DFT results

GaH6Y (space group Fm-3m, no. 225) by AK13 => electron band mass 0.56 m_e